First-principles data

Within r²SCAN+rVV10, the reaction O-H* + AlMe3 → O-AlMe2* + CH4 (first ligand exchange) on β-Si3N4(0001) with 6.0 OH and 6.0 NH per nm² (1.50 nm² cell) (remark: one edge is a state of the slab's back) is found to have a slab ε_LUMO referenced to the vacuum level (after the step, any evolved gas removed) of -1.53 eV.